Simulation summary

We ran HSE06@PBE on a neutral Vac_O center (site 4 of 6) in Mg2CdZn3O6 [P3m1] (36-atom cell) and found that its calculated largest gap near EF is 1.470 eV and its calculated highest occupied to lowest unoccupied eigenvalue gap is 1.470 eV. When the (010) surface of BiSb3Se2Te4 [Cm] (6.3 Å film) is calculated with PBE, the VBM depth below vacuum is 4.87 eV. When a Bi_Ge center in GeSi3O8 [Immm] (1 in 4) is calculated with WC (remark: doubtful), the net magnetic moment of the simulation cell (spin only) is 0.926 Bohr magnetons. When a neutral Vac_Ge center in Mg2GeSiO6 [R3] (40-atom cell, from the pure elements) is calculated with r²SCAN (remark: doubtful: it includes the strain energy of another functional's geometry), the formation energy is 10.80 eV. When the (101) surface of LaBiOSe2 [P4/nmm] (7.9 Å film) is calculated with PBEsol, the surface formation energy is 0.64 J m-2. We ran HSE06 on calcium iridate (CaIrO3) [Cmcm] (remark: doubtful) and found that its largest on-site spin moment is 0.481 Bohr magnetons. When the (11-20) surface of Zn2SSe [R3m] (7.8 Å film) is calculated with PBE, the electron affinity (EA) is 3.59 eV. We ran MACE-MPA-0 (machine-learned potential) on a neutral Al-on-Ir antisite in IrRh2Al3 [Cmmm] (24-atom cell, from the pure elements) and found that its formation energy is 2.30 eV. When a (111) slab of Ni3Ga (about 8 Å thick, with Ge for the outermost Ga) is calculated with PBEsol, the mean distance to the closest neighbouring atom is 2.464 Å, the thickness d from the bottommost to the topmost atom is 6.174 Å and the shortest interatomic distance between a substituted site and the remainder of the film is 2.497 Å. We ran PBE+D3(BJ) on a 2D sheet of HZO (HfZrO4) [C2/m] (1 layer) (remark: doubtful) and found that its harmonic mean of the directional hole effective masses is 1.739 m₀. When a neutral Cr vacancy in AuCrO2 [C2/m] (32-atom cell) is calculated with LDA, the average outward breathing displacement of the defect's nearest neighbours is 0.172 Å and the max. displacement of host atoms is 0.195 Å. We ran MACE-MPA-0+D3(BJ) (machine-learned potential) on SnGeSi2O8 [P1] and found that its formation energy from the elements is -2.32 eV atom⁻¹. We ran PBEsol on the (0001) surface of hexagonal yttrium oxide [P-3m1] (17.3 Å film) and found that its electron affinity (EA) is 2.13 eV. When Y2O3 (Ia-3) is measured, the electron affinity is 1.84 eV. When the (11-20) surface of ZrTaCN [R3m] (9.6 Å film) is calculated with PBEsol (remark: doubtful: it includes the strain energy of another functional's geometry), the surface formation energy is 3.00 J m-2. When a neutral H interstitial in CaF2 [I4/mmm] (under +1.5% of biaxial strain in the (001) plane, 24-atom cell, Ca-rich) is calculated with r²SCAN (remark: doubtful: it includes the strain energy of another functional's geometry), the formation energy is 2.49 eV. When yttrium hexaboride (YB6) [Pm-3m] is calculated with PBEsol, the DOS near EF (about ±0.4 eV) is 0.124 states/eV per atom. We ran revPBE+D3(BJ) on the (11-20) surface of rhombohedral lanthanum gallate [R-3c] (5.6 Å film) and found that its VBM depth below vacuum is 5.69 eV. We ran r²SCAN on shandite (Ni3Pb2S2) and found that its unit-cell parameter a is 5.629 Å and its length of lattice vector c is 13.59 Å. In the lab, Ni3Pb2S2 (R-3m) shows a = 5.576, c = 13.658 Å (shandite). We ran LAK on the (110) surface of mercury telluride (HgTe) [F-43m] (14.1 Å film) and found that its VBM depth below vacuum is 5.02 eV. In the lab, HgTe (F-43m) shows an ionisation energy of 5.5 eV (photoelectric threshold). When a neutral Si_N center in willemite-II silicon nitride [I-43d] (28-atom cell) is calculated with PBEsol, the net magnetic moment of the simulation cell (spin only) is 1 Bohr magnetons and the largest on-site spin moment is 0.226 Bohr magnetons. When the (010) surface of GeSi2N4 [P21/m] (7.4 Å film) is calculated with PBE+D3(BJ) (remark: doubtful: it includes the strain energy of another functional's geometry), the surface formation energy is 2.73 J m-2. When the (010) surface of InGa4P5 [Cm] (7.8 Å film) is calculated with optB88-vdW, the calculated minimum direct band gap is 1.519 eV. When Lu6AlGaO12 [R-3] is calculated with r²SCAN, the isotropic aggregate VS is 2.946 km s⁻¹ and the Debye temperature ΘD from the average sound velocity is 422.1 K. We ran PBE+D3(BJ) on a 2D sheet of zirconium ditelluride (ZrTe2) [P-3m1] (3 layers) and found that its vacuum work function is 4.89 eV. When the (10-10) surface of 2H-silicon carbide [P63mc] (5.3 Å film, hydrogen-capped) is calculated with PBEsol, the electron affinity (EA) is 1.78 eV. When the (11-20) surface of WC-type VN [P-6m2] (8.1 Å film) is calculated with PBE, the vacuum work function is 4.07 eV. Experimentally, VN (Fm-3m) has a work function of 3.56 eV. We ran PBEsol on the (100) surface of CoNi3 [I4/mmm] (6.9 Å film) and found that its calculated bandgap is 0.00 eV. When RbK2B2Ta3O12 [Amm2] is calculated with PBEsol, the CBM effective mass is 0.54 m₀. We ran MEAM (force field) on the (110) surface of Fe4Co [I4/m] (13.3 Å film) and found that its surface formation energy is 2.45 J m-2. When the (001) surface of Li2TiF6 [P42/mnm] (13.4 Å film) is calculated with PBEsol, the electron affinity (EA) is 3.62 eV. We ran PBEsol on the (100) surface of Ga3As2Sb [Imm2] (6.2 Å film) (remark: doubtful: the gap is so narrow that the bands may be crossed or inverted) and found that its calculated minimum direct band gap is 0.626 eV. We ran PBE on the (110) surface of CuAu-type NaBi (12.0 Å film) and found that its DOS near EF (about ±0.2 eV) is 0.565 states/eV per atom.